DFT results

crystal	space group	functional	result
WMo$_3$	Cmmm	DFT (r2SCAN)	bulk modulus B$_0$ 284 GPa
VFe$_3$As$_4$	Pm	DFT (r2SCAN)	ρ × λ (worst axis) 144 ×10⁻¹⁶ Ω m²; charge-current spin polarization P$_j$ -5 %
Ti3Ni2Ir2	C2/m	DFT (r2SCAN)	C$_{46}$ -13.8 GPa
Sr2RhPtIn4	Amm2	DFT (r2SCAN)	abs. cross section per particle volume (small sphere in water, 400–700 nm) 20 μm²/μm³; abs. cross section per particle volume (small sphere in water, 700–1350 nm) 6.4 μm²/μm³
Pb(SH)Br	C2/m	r2SCAN+rVV10	Bader partial charge averaged over Pb sites 1.14 e; Bader partial charge averaged over H sites 0.02 e; Bader partial charge averaged over S sites -0.51 e; Bader partial charge averaged over Br sites -0.65 e
CaGaAl	C2/m	DFT (r2SCAN)	R(450 nm) 62 %; R(550 nm) 59 %; R(633 nm) 56 %; R(650 nm) 56 %
YCo$_2$As$_2$	P4/nmm	DFT (r2SCAN)	average interband contribution to Im(ε) in the 800–2500 nm range 24
Cs3DyEr2Se6	C2/m	r2SCAN+rVV10	electron effective mass m* 0.45 m_e